Q: What does transition-state theory on HSE06-D3(BJ)//r2SCAN+rVV10 give for the reaction O-H* + SiMe2(NMe2)2 → O-SiMe2(NMe2)* + HNMe2 (SiMe2(NMe2)2 = bis(dimethylamino)dimethylsilane) on non-crystalline Al2O3 with 7.2 surface OH groups per square nanometer (lateral cell area 1.11 nm², under 10 Pa of gas) (remark: r2SCAN+rVV10 missed its lab check on sticking probabilities; one patch of a glass that a learned potential made; the slab has a lower form)?
A: The log10 of the reverse rate constant in s⁻¹ (250 °C) is 0.6.